Calculated properties

r²SCAN run on perovskite barium stannate, substitutional Ce impurity at the Ba site, 1 in 8 (remark: doubtful) finished: net spin magnetisation per cell = 1.452 Bohr magnetons, maximum site-projected spin moment = 1.057 Bohr magnetons